Calculations on a Mg atom (bonded to 5 C, and to 2 O of the surface) of intact adsorbed MgCp2 on OH-terminated m-ZrO₂(1̄11) (4.5 bridging OH nm⁻²) (surface coverage 0.75 nm⁻²) with HSE06 ΔSCF on r2SCAN+rVV10 geometries (remark: its lab check passed, but had no case like this; partly dissociated, with a bond stretched by over 18%; its calibration, in a metal, may not carry over; a bond of the surface opens) yield a Mg 2p3/2 binding energy (referenced to the vacuum level of the adsorbate-free surface, calibrated to one measured line) of 54.91 eV.
Calculations on a Mg atom (in C10H8Mg; bonded to 7 C, and to 3 Ta of the surface) of reacted MgCp2 (split into C10H8Mg (on Ta) and 2 × H (on Ta)) on bare Ta(110) (coverage 0.81 per nm²) with r2SCAN ΔSCF on r2SCAN+rVV10 geometries (remark: its lab check passed, but had no case like this; its calibration, in a metal, may not carry over; other products may be lower) yield a binding energy of the Mg 2p3/2 photoemission line (zero at the Fermi level, calibrated using one measured line) of 50.42 eV.
Calculations on a Mg atom (in C5H5Mg; bonded to 5 C, and to Ge of the surface) of the adsorbed product of the step Ge-H* + MgCp2 → Ge-Mg(C5H5)* + CpH on Ge(100)-(2×1), with one H on each dimer atom (coverage 0.78 per nm²) with PBEsol ΔSCF on r2SCAN+rVV10 geometries (remark: its lab check passed, but had no case like this; its calibration, in a metal, may not carry over; the product may have lower forms) yield a Mg 2p3/2 binding energy (referenced to the vacuum level of the adsorbate-free surface, calibrated to one measured line) of 55.18 eV.